Simulation summary

* α-GaN, complex of a substitutional zinc impurity at the gallium site and a substitutional cadmium impurity at the gallium site, charge -1, spin 1/2, about C1 symmetry, nucleus: N with 2 Ga at 1.91 to 1.92 Å, 1 Zn at 2.01 Å and 1 Cd at 2.22 Å, with the most spin: PBEsol on HSE06 geometries isotropic ¹⁴N hyperfine coupling a 11.8 MHz, axial ¹⁴N hyperfine coupling b (A∥ = a + 2b) 17.1 MHz, quadrupole coupling eQVzz/h of ¹⁴N 2.28 MHz, net spin on the atom (in its Voronoi cell) 0.363 electrons
* wurtzite AlN, complex of the nitrogen vacancy and a substitutional yttrium impurity at the aluminum site, charge -2, spin 1/2, about Cs symmetry, nucleus: N with 4 Al at 1.86 to 1.99 Å, 3.53 Å from the atom with the most spin, mean of 2 alike: PBEsol on HSE06 geometries isotropic ¹⁴N hyperfine coupling a 31.3 MHz, axial ¹⁴N hyperfine coupling b (A∥ = a + 2b) 2.38 MHz, net spin on the atom (in its Voronoi cell) 0.064 electrons